First-principles data

compound & system & functional & remark & result \\
\hline
the gas-phase dissociative electron attachment e⁻ + BaS → Ba + S⁻ & - & r2SCAN-D4//ωB97X-D3(BJ) & not checked against measurements & thermochemical threshold energy at 0 K 2.86 eV \\
aqueous half-reaction [Cu(CH2N5)2(H2O)3] + e⁻ ⇌ [Cu(CH2N5)2]⁻ + 3 H2O & ligand, in any protonation state: 5-aminotetrazolate & ωB97M-V/SMD//B3LYP-D4 with 12 explicit outer waters & the method's mean absolute error on like measurements is 0.19 V & standard reduction potential vs SHE 0.45 V \\
gas-phase dissociative electron attachment e⁻ + InMe2Br → InMeBr + CH3⁻ & - & PBE0-D3(BJ)//ωB97X-D3(BJ) & not checked against measurements & thermochemical threshold energy at 0 K 2.61 eV \\
non-crystalline Si$_{3}$N$_{4}$ with 4.3 surface NH$_{2}$ and 4.3 surface NH per square nanometer & reaction N-H* + TiI4 → N-TiI3* + HI, A = 1.16 nm² per cell & r2SCAN+rVV10 & not checked against measurements; its edge-sharing tetrahedra may be unusually reactive; one patch of a glass that a learned potential made; other bonds change too; the adsorbed by-product has given its proton to another atom; the slab has a lower form & reaction energy (from the separated reactants to the adsorbed products) -1.56 eV; desorption energy of the gaseous product 1.02 eV \\
polar o-phase of Hf$_{0.5}$Zr$_{0.5}$O$_{2}$ (Pca2₁) & (111) layer, +1% biaxial strain, one quasi-random Hf$_{16}$Zr$_{16}$O$_{64}$ structure, lowest polarization-inversion path found with no constraint on the path, 32 formula units & LDA & not checked against measurements & switching barrier 54.5 meV per formula unit \\
m-ZrO$_{2}$ (space group P21/c) with substitutional Gd at 3.12% and Sc at 3.12% of cation sites plus charge-compensating vacancies at 1.56% of O sites & fully relaxed, single Zr$_{30}$GdScO$_{63}$ SQS & r2SCAN+rVV10 & - & effective coordination number of O 3.4; mean bond length of O 2.143 Å \\
conversion of adsorbed CH$_{3}$ and adsorbed oxygen into adsorbed CH$_{2}$ and adsorbed OH on Mo(111) & - & optB88-vdW//rev-vdW-DF2 & the same calculation in rev-vdW-DF2 missed its lab check & activation barrier from the separately adsorbed reactants 1.12 eV \\
bare Rh(111) & reacted Si2H6 (split into H2Si2 (on Rh) and 4 × H (on Rh)), coverage 1.01 per nm² & r2SCAN on r2SCAN+rVV10 geometries & other products may be lower & work function with the adsorbate 4.81 eV \\
gaseous TiCl3(NH3)⁻ & anion of: amminetrichlorotitanium & ωB97M-V//ωB97X-D3(BJ) & - & ground-state spin multiplicity 3 \\
rutile SnO$_{2}$ & Ti on the Sn site (TiSn), neutral charge state, isotropic average & HSE06 (partly with r2SCAN force constants) + T-matrix and Boltzmann transport & the same calculation in r2SCAN missed its lab check & threshold defect concentration (lowering the lattice thermal conductivity at 300 K by 10%) 1e+20 cm⁻³ \\
lone Ca atom on a one-layer-thick, defect-free h-BN membrane without a substrate & - & RPBE on r2SCAN+rVV10 geometries & not checked against measurements & barrier to pass through the sheet from where it lands 7.58 eV \\
reaction CH$_{2}$OH* → HCHO* + H* on Ru/Si-terminated CsCl-type RuSi(110) & - & rev-vdW-DF2 & - & O-H distance in the transition state (breaking bond) 1.35 Å; magnitude of the transition state's imaginary frequency (rigid slab) 1252 cm-1; net Bader charge on the adsorbate in the transition state -0.69 e; zero-point correction to the forward barrier -0.19 eV \\